Simulation summary

With DFT-PBEsol, we obtain for Zn3Mn (Pm-3m, no. 221) (remark: not the ground state) a θD from the mean sound velocity of 387.1 K.
With DFT-r2SCAN, we obtain for In2Al2As3Bi (Pm, no. 6) a θD from the mean sound velocity of 265.1 K.
Calculations on Cd5ZnS3Se3 (P3m1, no. 156) with DFT-r2SCAN yield a θD from the mean sound velocity of 209.6 K.
Experiment gives Sn (white) a Debye temperature of 200 K (low temperature limit). Calculations on elemental tin (P63/mmc, no. 194) with DFT-PBEsol yield a θD from the mean sound velocity of 202.0 K.
Calculations on ordered InP0.375As0.625 (P2, no. 3) with GFN1-xTB (tight binding) yield a θD from the mean sound velocity of 204.3 K.
Calculations on diaspore (HAlO2) (Pnma) with DFT-PBE yield a θD from the mean sound velocity of 967.8 K.
Calculations on AlB2-type tungsten diboride (P6/mmm, no. 191) with DFT-PBEsol yield a θD from the mean sound velocity of 573.0 K.
Calculations on SnGeSi10 (Cm, no. 8) with PET-OMat-S (machine-learned potential) yield a θD from the mean sound velocity of 493.3 K.